First-principles data

When tricarbonyl(trimethylenemethane)ruthenium adsorbed on a full inhibitor layer of butyl(dimethylamino)dimethylsilane (bound by SiMe2(nBu)(NMe2) + H* → SiC6H15* + C2H7N; 0.7 per nm²) on methylated a-SiO2 representing SiOCH, with surface densities of 2.8 nm⁻² for Si-CH3 and 1.4 nm⁻² for OH (1.45 nm² slab cell, gas phase at 10 Pa) is calculated with transition-state theory on ωB97M-V//r2SCAN+rVV10 (remark: not checked against measurements; one patch of a glass that a learned potential made; the slab may have a lower form; with estimated vibrations), the log10 of the equilibrium fractional coverage by the intact molecule, ignoring reactions (250 °C) is -7.8. We ran transition-state theory on optB88-vdW//r2SCAN+rVV10 on tricarbonyl(trimethylenemethane)ruthenium adsorbed on a full inhibitor layer of dichlorodimethylsilane (bound by SiMe2Cl2 + H* → SiC2H6Cl* + HCl; 2.6 per nm²) on amorphous Si3N4 with 4.3 NH2 and 4.3 NH per nm² (1.16 nm² cell, gas at 10 Pa) (remark: not checked against measurements; one patch of a glass that a learned potential made; the slab has a lower form; with estimated vibrations) and found that its log10 of the equilibrium fractional coverage by the intact molecule, ignoring reactions (250 °C) is -7.5. When H2O adsorbed on a full inhibitor layer of butanethiol (bound by BuSH → C4H9S* + ½ H2; 5.7 per nm²) on Ru (0001), bare (1.57 nm² slab cell, gas phase at 10 Pa) is calculated with transition-state theory on optB88-vdW//r2SCAN+rVV10 (remark: r2SCAN+rVV10 missed its lab check on layers' densities and losses), the log10 of the equilibrium fractional coverage by the intact molecule, ignoring reactions (250 °C) is -11.8. We ran transition-state theory on r2SCAN+rVV10 on tetrakis(ethylmethylamido)hafnium adsorbed on a full inhibitor layer of 3-hexyne (bound by hexyne → C6H9* + ½ H2; 3.4 per nm²), less one molecule per cell, on bare W(110) (1.48 nm² cell, gas at 10 Pa) (remark: not checked against measurements; with estimated vibrations) and found that its log10 of the equilibrium fractional coverage by the intact molecule, ignoring reactions (250 °C) is -7.8. When MoCl5 adsorbed on a full inhibitor layer of butanethiol (bound by BuSH → C4H9S* + H*; 0.8 per nm²) on pristine amorphous HfO2 (1.19 nm² slab cell, gas phase at 10 Pa) is calculated with transition-state theory on rev-vdW-DF2//r2SCAN+rVV10 (remark: not checked against measurements; one patch of a glass that a learned potential made; with estimated vibrations), the log10 of the equilibrium fractional coverage by the intact molecule, ignoring reactions (400 °C) is 0.0. When bis(ethylcyclopentadienyl)ruthenium adsorbed on a full inhibitor layer of bis(dimethylamino)dimethylsilane (bound by SiMe2(NMe2)2 → SiC4H12N* + C2H6N*; 1.1 per nm²) on bare (100) face of TiN (1.78 nm² slab cell, gas phase at 10 Pa) is calculated with transition-state theory on r2SCAN+rVV10 (remark: not checked against measurements; with estimated vibrations), the log10 of the equilibrium fractional coverage by the intact molecule, ignoring reactions (250 °C) is -7.7. We ran transition-state theory on optB88-vdW//r2SCAN+rVV10 on bis(ethylcyclopentadienyl)ruthenium adsorbed on a full inhibitor layer of butylphosphonic acid (bound by BuPO3H2 → PC4H10O3* + ½ H2; 5.9 per nm²), less one molecule per cell, on Mo (110), bare (1.54 nm² slab cell, gas phase at 10 Pa) (remark: not checked against measurements; the reference layer relaxed to a lower form; with estimated vibrations) and found that its log10 of the equilibrium fractional coverage by the intact molecule, ignoring reactions (250 °C) is -6.9. When Mo(CO)6 adsorbed on a full inhibitor layer of ethanethiol (bound by EtSH + OH* → C2H5S* + H2O; 4.5 per nm²) on a-Al2O3 slab with 7.2 surface OH per nm² (1.11 nm² slab cell, gas phase at 10 Pa) is calculated with transition-state theory on optB88-vdW//r2SCAN+rVV10 (remark: not checked against measurements; one patch of a glass that a learned potential made; the slab has a lower form; with estimated vibrations), the log10 of the equilibrium fractional coverage by the intact molecule, ignoring reactions (250 °C) is -7.6. When HfCl4 adsorbed on a full inhibitor layer of benzotriazole (bound by benzotriazole → C6H4N3* + ½ H2; 4.7 per nm²), less one molecule per cell, on Cu (111), bare (1.48 nm² slab cell, gas phase at 10 Pa) is calculated with transition-state theory on r2SCAN+rVV10 (remark: not checked against measurements; the inhibitors move aside, over an unknown barrier; with estimated vibrations), the log10 of the equilibrium fractional coverage by the intact molecule, ignoring reactions (250 °C) is 0.0.